Q: What does r2SCAN give for orthorhombic MgP2 (#33) (T = 300 K)?
A: The lattice thermal conductivity κL in the a direction is 11 W/m-K, the b-direction phonon thermal conductivity kph is 12 W/m-K and the LTC along the c-axis is 15 W/m-K.

Q: What does r2SCAN give for monoclinic Ba2Cu(PO4)2 (#12) (T = 600 K)?
A: The κL is 1.6 W/m-K, the isotopically pure lattice thermal conductivity is 1.6 W/m-K, the lattice thermal conductivity at a grain size of 100 nm is 1.4 W/m-K, the phononic thermal diffusivity is 0.70 mm²/s, the ρc_v is 2.29 MJ/(m³ K) and the heat-capacity-weighted anharmonic linewidth-to-frequency ratio in percent is 5.5.

Q: What does r²SCAN+rVV10 give for monoclinic HfS3 (#11) (T = 300 K)?
A: The lattice thermal conductivity κL in the a direction is 11 W/m-K, the b-direction phonon thermal conductivity kph is 24 W/m-K and the LTC along the c-axis is 1.8 W/m-K.

Q: What does r²SCAN+U give for orthorhombic FeAlTiO5 (#36) (T = 600 K)?
A: The κL is 5.3 W/m-K, the isotopically pure lattice thermal conductivity is 5.3 W/m-K, the lattice thermal conductivity at a grain size of 100 nm is 3.8 W/m-K, the phononic thermal diffusivity is 1.5 mm²/s, the ρc_v is 3.48 MJ/(m³ K) and the heat-capacity-weighted anharmonic linewidth-to-frequency ratio in percent is 6.0.

Task: estimate the r2SCAN result for Bi2Mg4O9 (P-3c1) (at 600 K).
Answer: κL 3.8 W/m-K, isotopically pure lattice thermal conductivity 3.8 W/m-K, lattice thermal conductivity at a grain size of 100 nm 2.7 W/m-K, phononic thermal diffusivity 1.1 mm²/s, ρc_v 3.35 MJ/(m³ K) and heat-capacity-weighted anharmonic linewidth-to-frequency ratio in percent 3.1

Task: estimate the r²SCAN+rVV10 result for rhombohedral Na4La3CeS8 (#166) (T = 600 K).
Answer: κL 1.7 W/m-K, isotopically pure lattice thermal conductivity 1.7 W/m-K, lattice thermal conductivity at a grain size of 100 nm 1.4 W/m-K, phononic thermal diffusivity 1.0 mm²/s, ρc_v 1.63 MJ/(m³ K) and heat-capacity-weighted anharmonic linewidth-to-frequency ratio in percent 6.4

Q: What does r2SCAN give for Ba3In2O6 (I4/mmm) (at 300 K)?
A: The κL is 2.4 W/m-K, the isotopically pure lattice thermal conductivity is 2.4 W/m-K, the lattice thermal conductivity at a grain size of 100 nm is 2.0 W/m-K, the phononic thermal diffusivity is 1.2 mm²/s, the ρc_v is 2.08 MJ/(m³ K) and the heat-capacity-weighted anharmonic linewidth-to-frequency ratio in percent is 5.3.

Q: What does r2SCAN give for Sr2GeAsN (P21/m) (at 600 K)?
A: The κL is 1.3 W/m-K, the isotopically pure lattice thermal conductivity is 1.3 W/m-K, the lattice thermal conductivity at a grain size of 100 nm is 1.2 W/m-K, the phononic thermal diffusivity is 0.77 mm²/s, the ρc_v is 1.71 MJ/(m³ K) and the heat-capacity-weighted anharmonic linewidth-to-frequency ratio in percent is 4.8.

Q: What does r2SCAN give for rhombohedral Mg2ZnTeO6 (#146) (T = 600 K)?
A: The κL is 3.4 W/m-K, the isotopically pure lattice thermal conductivity is 3.4 W/m-K, the lattice thermal conductivity at a grain size of 100 nm is 2.6 W/m-K, the phononic thermal diffusivity is 0.96 mm²/s, the ρc_v is 3.56 MJ/(m³ K) and the heat-capacity-weighted anharmonic linewidth-to-frequency ratio in percent is 3.5.

Q: What does r2SCAN give for CaCuAs (P63/mmc) (at 300 K)?
A: The lattice thermal conductivity κL in the a direction is 6.5 W/m-K, the b-direction phonon thermal conductivity kph is 6.5 W/m-K and the LTC along the c-axis is 3.4 W/m-K.

Q: What does r2SCAN give for monoclinic K2LiBO3 (#5) (T = 300 K)?
A: The lattice thermal conductivity κL in the a direction is 1.1 W/m-K, the b-direction phonon thermal conductivity kph is 0.93 W/m-K and the LTC along the c-axis is 0.93 W/m-K.

Task: estimate the r2SCAN result for tetragonal MgAs4 (#92) (T = 600 K).
Answer: κL 1.5 W/m-K, isotopically pure lattice thermal conductivity 1.5 W/m-K, lattice thermal conductivity at a grain size of 100 nm 1.2 W/m-K, phononic thermal diffusivity 0.86 mm²/s, ρc_v 1.73 MJ/(m³ K) and heat-capacity-weighted anharmonic linewidth-to-frequency ratio in percent 3.2

Q: What does r2SCAN give for orthorhombic Ca2ZnP2 (#36) (T = 600 K)?
A: The κL is 1.5 W/m-K, the isotopically pure lattice thermal conductivity is 1.5 W/m-K, the lattice thermal conductivity at a grain size of 100 nm is 1.3 W/m-K, the phononic thermal diffusivity is 0.83 mm²/s, the ρc_v is 1.85 MJ/(m³ K) and the heat-capacity-weighted anharmonic linewidth-to-frequency ratio in percent is 4.4.

Task: estimate the r²SCAN+rVV10 result for tetragonal GaPSe4 (#82) (T = 300 K).
Answer: κL 3.5 W/m-K, isotopically pure lattice thermal conductivity 3.6 W/m-K, lattice thermal conductivity at a grain size of 100 nm 2.3 W/m-K, phononic thermal diffusivity 2.4 mm²/s, ρc_v 1.47 MJ/(m³ K) and heat-capacity-weighted anharmonic linewidth-to-frequency ratio in percent 0.93

Q: What does r2SCAN give for monoclinic Ca2RhZrO6 (#14) (T = 300 K)?
A: The lattice thermal conductivity κL in the a direction is 5.9 W/m-K, the b-direction phonon thermal conductivity kph is 6.0 W/m-K and the LTC along the c-axis is 6.2 W/m-K.

Task: estimate the r2SCAN result for tetragonal ZnBe3O4 (#121) (T = 300 K).
Answer: κL 40 W/m-K, isotopically pure lattice thermal conductivity 42 W/m-K, lattice thermal conductivity at a grain size of 100 nm 19 W/m-K, phononic thermal diffusivity 13 mm²/s, ρc_v 3.12 MJ/(m³ K) and heat-capacity-weighted anharmonic linewidth-to-frequency ratio in percent 0.55